Calculated properties

With HSE06 hybrid DFT, we obtain for Ga2SbP (I-42d) a net magnetization of 0.00 Bohr magnetons per atom. Calculations on a (001)-oriented surface of gallium aluminum phosphide (Ga3AlP4) (I-42m) with r2SCAN meta-GGA yield an E_surf of 1.24 J/m2. With HSE06 hybrid DFT, we obtain for Ga4Al2Sb5As (P3m1) a theoretical Eg of 0.58 eV. With r2SCAN meta-GGA, we obtain for Ni3BeZn2 intermetallic (P-3m1) a modulus of rigidity of 49 GPa and a modulus of elasticity of 135 GPa. Calculations on a (112)-oriented surface of HoScNi intermetallic (Pnma) (no spin) with r2SCAN meta-GGA yield a work function of 3.37 eV. With r2SCAN meta-GGA, we obtain for the MgGa2GeP4(102) surface (I-42m) an E_surf of 0.85 J/m2. With r2SCAN+rVV10, we obtain for potassium copper selenide (K3Cu5Se5) (Cmcm) a ΔR between polarizations at 633 nm of 3 points. With HSE06 hybrid DFT, we obtain for SrCu2SnGeTe4 (Cm) a theoretical Eg of 0.55 eV. Calculations on a (112)-oriented surface of magnesium platinum hydride (Mg4Pt3H4) (I4/mmm) with r2SCAN meta-GGA yield a work function of 4.17 eV. With HSE06 hybrid DFT, we obtain for cesium gallium phosphide (Cs2GaP) (Fmmm) a theoretical Eg of 0.00 eV. With DFT (PBEsol), we obtain for titanium niobium nitride (TiNbN2) (P6_3/mmc) a net magnetization of 0.00 Bohr magnetons per atom. Calculations on yttrium magnesium germanide (YMgGe) (I4/mmm) with r2SCAN meta-GGA yield a ρ of 4.63 g/cc, a signed distance to the hull of all other phases (positive above) of -21 meV per atom, a cohesive energy of 3.99 eV/atom and a Fermi-level density of states of 0.34 per eV per atom.